Crystal & Symmetry & Case & experiment & Functional & Remark & Specific surface energy [J/m^2] \\
\hline
Si$_{3}$C(11$\bar{2}$0) slab & P3m1 & film thickness 3.4 Å & - & PBE+D3(BJ) & doubtful: it includes the strain energy of another functional's geometry & 0.82 \\
MnCo & Pm-3m & (110) surface, 7.9 Å film & - & r2SCAN & doubtful: it includes the strain energy of another functional's geometry & 2.70 \\
ordered Ga$_{0.5}$Al$_{0.5}$P(11$\bar{2}$0) slab & P3m1 & film thickness 3.9 Å & - & PW91 & doubtful: it includes the strain energy of another functional's geometry & 0.66 \\
TiWRh$_{2}$(110) slab & P4/mmm & film thickness 5.9 Å & - & PBE & - & 2.53 \\
C49 titanium disilicide(001) slab & - & film thickness 7.1 Å & - & r2SCAN & - & 1.72 \\
PtSn$_{4}$(110) slab & Ccce & film thickness 11.2 Å & - & r2SCAN+rVV10 & doubtful: it includes the strain energy of another functional's geometry & 0.84 \\
B1 lead sulphide(110) slab & - & film thickness 12.5 Å & - & PET-OMAD-S (machine-learned potential) & - & 0.39 \\
MgCd3 & Pm-3m & (111) surface, 5.1 Å film & - & SevenNet-0 (machine-learned potential) & - & 0.41 \\
disilicon dinitride oxide(110) slab & Cmc2$_{1}$ & film thickness 18.8 Å & - & RPBE+D3 & doubtful: it includes the strain energy of another functional's geometry & 1.95 \\
rock-salt ZrC & Fm-3m & (001) surface, 7.0 Å film & ZrC (Fm-3m): mean surface energy = 0.9 J/m² & PBEsol & - & 1.84 \\
Nb3AsP2 & Imm2 & (010) surface, 10.1 Å film & - & AM05 & doubtful: it includes the strain energy of another functional's geometry & 2.68 \\
ordered Mg$_{0.5}$Zn$_{0.5}$O(010) slab & Pmc2$_{1}$ & film thickness 16.8 Å & - & MACE-MPA-0+D3(BJ) (machine-learned potential) & - & 1.56 \\